Computed values

Q: What does GGA-PBEsol give for the (11-20) surface of BaCeN2 (space group P63/mmc) (7.3 Å film)?
A: The electron affinity is 1.2 eV.

Q: What does TM give for the Va_Al⁰ defect (14-fold site) in Ru-Ni-Al compound RuNi4Al5 (space group P4/m, No. 83) (30-atom cell)?
A: The mean density of states in a window of roughly ±0.4 eV centred on EF is 0.483 states/eV per atom.

Q: What does GGA-PBEsol give for Zn substituting for B in SrB2PtO6 (space group R-3) (1 in 8)?
A: The M_tot per cell is 1 μ_B and the largest local spin magnetic moment μ_spin is 0.145 μ_B.

Q: What does PBEsol+DMFT give for the (110) face of V-Mn-Co compound V3Mn2Co (space group P4/mmm, No. 123) (4.0 Å film)?
A: The theoretical band gap is 0.0 eV.